Calculated properties

compound  symmetry  theory  heat of formation [eV atom⁻¹]
CaCoCrVSe$_6$  #1  r2SCAN  -1.0